## K3ReO5 in P3121
derived from HSE06, and from the study of self-trapping (r2SCAN, with the carrier's self-interaction removed), with any spin-orbit correction results
calculated separation of the self-trapped hole level from the CBM (any SOC correction included in the gap): 1.20 eV

## NaMgZn2GaO5 in P21
HSE results
calculated band gap Eg: 3.73 eV

## Mg16ReSb7N24 in Pm
r2SCANh results
volume: 13.3 Å³/atom

## MoTe7S4O27F in P1
r2SCAN+rVV10 results
crystal density: 4.52 g/cc
E_hull (compound itself excluded from the hull): 42 meV atom⁻¹
crystal binding energy relative to isolated atoms: 4.17 eV per atom

## Ge2AsP in P63mc
HSE results
calculated band gap Eg: 1.11 eV

## Nb3Ru in Fm-3m, (211) surface
r²SCAN results
surface energy per unit area: 2.74 J m⁻²

## Hf9Pd4Pt in P4/mmm
r²SCAN results
crystal density: 13.78 g/cc
crystal binding energy relative to isolated atoms: 6.25 eV per atom
total DOS at the Fermi energy: 0.681 per eV per atom

## Bi2O2(C4O4) in C2/m
an optimally tuned hybrid (PBE-based, with a spin-orbit correction) results
calculated difference between the minimum direct gap and the fundamental gap with the optimally tuned hybrid functional: 0.26 eV